Calculated properties

orthorhombic Cu2MgO4 in Imma, neutral Cu monovacancy (VCu) (6-fold site), 28 atoms per supercell
functional: PBEsol+DMFT
largest lasting magnetic moment of any d shell in the paramagnetic regime: 0.342 μ_B
max. instantaneous d moment: 0.992 μ_B

Fe2AlB2 in P4/mbm, (101) surface, 8.8 Å film
functional: PBEsol+DMFT
largest lasting magnetic moment of any d shell in the paramagnetic regime: 0.842 μ_B
max. instantaneous d moment: 1.871 μ_B
quasiparticle mass enhancement: 1.901

delta′-Ti2N in I41/amd
functional: PBEsol+DMFT
largest lasting magnetic moment of any d shell in the paramagnetic regime: 0.056 μ_B
max. instantaneous d moment: 1.558 μ_B

tetragonal AlAu2Mn in P4/mmm
functional: PBEsol+DMFT
remark: not the ground state
largest lasting magnetic moment of any d shell in the paramagnetic regime: 3.710 μ_B
max. instantaneous d moment: 3.810 μ_B

tetragonal Ge2LaPtRh in P4/nmm
functional: PBEsol+DMFT
largest lasting magnetic moment of any d shell in the paramagnetic regime: 0.059 μ_B
max. instantaneous d moment: 1.206 μ_B
quasiparticle mass enhancement: 1.041

trigonal NiO6RuSr in P312, (11-20) surface plane, d_slab = 10.0 Å
functional: PBEsol+DMFT
largest lasting magnetic moment of any d shell in the paramagnetic regime: 1.247 μ_B
max. instantaneous d moment: 1.991 μ_B

tetragonal Ir3Ni in P4/mmm, (110) surface plane, d_slab = 3.8 Å
functional: PBEsol+DMFT
largest lasting magnetic moment of any d shell in the paramagnetic regime: 0.136 μ_B
max. instantaneous d moment: 1.067 μ_B
quasiparticle mass enhancement: 1.103

L12 Fe3Ge, Cd incorporated on the Ge sublattice (CdGe), 1/8 substitution
functional: PBEsol+DMFT
largest lasting magnetic moment of any d shell in the paramagnetic regime: 1.606 μ_B
max. instantaneous d moment: 2.226 μ_B

tetragonal Ir2Rh in I4/mmm, (001) surface plane, d_slab = 11.4 Å
functional: PBEsol+DMFT
largest lasting magnetic moment of any d shell in the paramagnetic regime: 0.100 μ_B
max. instantaneous d moment: 1.297 μ_B
quasiparticle mass enhancement: 1.058

monoclinic AlNbO4 in C2/m
functional: PBEsol+DMFT
largest lasting magnetic moment of any d shell in the paramagnetic regime: 0.026 μ_B
max. instantaneous d moment: 1.372 μ_B

trigonal CGaMnV in P-3m1, Ti incorporated on the Mn sublattice (Ti_Mn), 1/8 substitution
functional: PBEsol+DMFT
largest lasting magnetic moment of any d shell in the paramagnetic regime: 1.465 μ_B
max. instantaneous d moment: 2.319 μ_B

hexagonal NTi3 in P6_322, neutral Ar in an interstitial position (Ar_i), 24 atoms per supercell
functional: PBEsol+DMFT
largest lasting magnetic moment of any d shell in the paramagnetic regime: 0.132 μ_B
max. instantaneous d moment: 1.609 μ_B

IrCo2Ni2Al5 in P4mm
functional: PBEsol+DMFT
largest lasting magnetic moment of any d shell in the paramagnetic regime: 0.338 μ_B
max. instantaneous d moment: 1.337 μ_B
quasiparticle mass enhancement: 1.457

rhombohedral CoNi2Sn4 in R-3m, Fe incorporated on the Ni sublattice (FeNi), 1/8 substitution
functional: PBEsol+DMFT
largest lasting magnetic moment of any d shell in the paramagnetic regime: 1.144 μ_B
max. instantaneous d moment: 2.005 μ_B

hexagonal ordered VCl1.5Br1.5 in P-62m
functional: PBEsol+DMFT
largest lasting magnetic moment of any d shell in the paramagnetic regime: 1.970 μ_B
max. instantaneous d moment: 2.291 μ_B

rhombohedral Al4MnNi2 in R-3m, Ag incorporated on the Ni sublattice (AgNi), 1/8 substitution
functional: PBEsol+DMFT
largest lasting magnetic moment of any d shell in the paramagnetic regime: 1.917 μ_B
max. instantaneous d moment: 2.536 μ_B

tetragonal BrC2N2NiRb in I4/mmm, neutral Ni monovacancy (VNi) (next to 4 N), 28 atoms per supercell
functional: PBEsol+DMFT
largest lasting magnetic moment of any d shell in the paramagnetic regime: 1.763 μ_B
max. instantaneous d moment: 1.843 μ_B

monoclinic Pt2Se8SnV in C2/m, atomically thin sheet, 2 ML
functional: PBEsol+DMFT
largest lasting magnetic moment of any d shell in the paramagnetic regime: 1.264 μ_B
max. instantaneous d moment: 2.046 μ_B
quasiparticle mass enhancement: 2.734

cubic AlFeHfPt in F-43m, (110) surface plane, d_slab = 6.6 Å
functional: PBEsol+DMFT
largest lasting magnetic moment of any d shell in the paramagnetic regime: 1.894 μ_B
max. instantaneous d moment: 2.357 μ_B
quasiparticle mass enhancement: 3.529

rhombohedral HNbS2 in R3m, atomically thin sheet, 1-layer
functional: PBEsol+DMFT
largest lasting magnetic moment of any d shell in the paramagnetic regime: 0.017 μ_B
max. instantaneous d moment: 1.650 μ_B

D022 vanadium trialuminide, Cr incorporated on the vanadium sublattice (Cr_V), 1/9 substitution
functional: PBEsol+DMFT
largest lasting magnetic moment of any d shell in the paramagnetic regime: 1.223 μ_B
max. instantaneous d moment: 2.245 μ_B

cubic AuCo3N in Pm-3m, neutral Co monovacancy (VCo), 35 atoms per supercell
functional: PBEsol+DMFT
largest lasting magnetic moment of any d shell in the paramagnetic regime: 1.040 μ_B
max. instantaneous d moment: 1.671 μ_B

CoNi2Zn in R-3m
functional: PBEsol+DMFT
largest lasting magnetic moment of any d shell in the paramagnetic regime: 0.993 μ_B
max. instantaneous d moment: 1.667 μ_B
quasiparticle mass enhancement: 2.301

Ru2CoAl2 in I4/mmm, (001) surface, 21.1 Å film
functional: PBEsol+DMFT
largest lasting magnetic moment of any d shell in the paramagnetic regime: 1.530 μ_B
max. instantaneous d moment: 1.896 μ_B
quasiparticle mass enhancement: 3.057